First-principles data

r2SCAN predicts that L12 scandium trialuminide has an electrical resistivity of a square nanowire 8 nm wide at 300 K (r2SCAN) of 26.3 μΩ cm and a κ_e at 300 K of 116 W/(m·K). r2SCAN predicts that rhombohedral HoCuAl2 (R-3m, rhombohedral) has an electrical resistivity of a square nanowire 8 nm wide at 300 K (r2SCAN) of 46.2 μΩ cm. r2SCAN gives tetragonal Y2InH2 (I4/mmm, tetragonal) an electrical resistivity of a square nanowire 8 nm wide at 300 K (r2SCAN) of 34.0 μΩ cm. r2SCAN predicts that hexagonal ScVB4 (P6/mmm, hexagonal) has an electrical resistivity of a square nanowire 8 nm wide at 300 K (r2SCAN) of 24.0 μΩ cm. r2SCAN gives tetragonal thorium diantimonide (I4/mmm, tetragonal) an electrical resistivity of a square nanowire 8 nm wide at 300 K (r2SCAN) of 46.5 μΩ cm. r2SCAN gives orthorhombic YNiGa4 (Cmcm, orthorhombic) an electrical resistivity of a square nanowire 8 nm wide at 300 K (r2SCAN) of 31.1 μΩ cm. r2SCAN predicts that Sc2TcAl (Fm-3m) has an electrical resistivity of a square nanowire 8 nm wide at 300 K (r2SCAN) of 27.8 μΩ cm. r2SCAN gives Li2AgAl5 (P4/mmm) an electrical resistivity of a square nanowire 8 nm wide at 300 K (r2SCAN) of 10.6 μΩ cm. r2SCAN gives InSn (Pmmm) an electrical resistivity of a square nanowire 8 nm wide at 300 K (r2SCAN) of 18.8 μΩ cm. r2SCAN predicts that tetragonal ThCo2B2C (I4/mmm, tetragonal) has an electrical resistivity of a square nanowire 8 nm wide at 300 K (r2SCAN) of 42.7 μΩ cm. r2SCAN predicts that L10 NiZn has an electrical resistivity of a square nanowire 8 nm wide at 300 K (r2SCAN) of 10.6 μΩ cm. r2SCAN gives orthorhombic Na2RhH3 (Immm, orthorhombic) an electrical resistivity of a square nanowire 8 nm wide at 300 K (r2SCAN) of 12.0 μΩ cm. r2SCAN gives tetragonal ThAsS (P4/nmm, tetragonal) an electrical resistivity of a square nanowire 8 nm wide at 300 K (r2SCAN) of 40.5 μΩ cm. r2SCAN predicts that hexagonal Mg2Ti2AlB10 (P6/mmm, hexagonal) has an electrical resistivity of a square nanowire 8 nm wide at 300 K (r2SCAN) of 16.1 μΩ cm. r2SCAN gives hexagonal La2Al2I (P63/mmc, hexagonal) an electrical resistivity of a square nanowire 8 nm wide at 300 K (r2SCAN) of 40.3 μΩ cm. r2SCAN predicts that tetragonal Sc2PtAuSb2 (P-4m2, tetragonal) has an electrical resistivity of a square nanowire 8 nm wide at 300 K (r2SCAN) of 138.5 μΩ cm. r2SCAN gives Mg2IrH2 (I4/mmm) an electrical resistivity of a square nanowire 8 nm wide at 300 K (r2SCAN) of 40.2 μΩ cm. r2SCAN predicts that tetragonal MgCuGe (P4/nmm, tetragonal) has an electrical resistivity of a square nanowire 8 nm wide at 300 K (r2SCAN) of 20.1 μΩ cm. r2SCAN predicts that monoclinic RbPd2Sb2 (C2/m, monoclinic) has an electrical resistivity of a square nanowire 8 nm wide at 300 K (r2SCAN) of 45.0 μΩ cm. r2SCAN predicts that hexagonal Th3IrGa2Al3 (P-62m, hexagonal) has an electrical resistivity of a square nanowire 8 nm wide at 300 K (r2SCAN) of 51.3 μΩ cm. r2SCAN gives rhombohedral Ba3Ge2C6H3 (R3m, rhombohedral) an electrical resistivity of a square nanowire 8 nm wide at 300 K (r2SCAN) of 29.4 μΩ cm. r2SCAN gives trigonal PtAuSn2 (P-3m1, trigonal) an electrical resistivity of a square nanowire 8 nm wide at 300 K (r2SCAN) of 31.0 μΩ cm.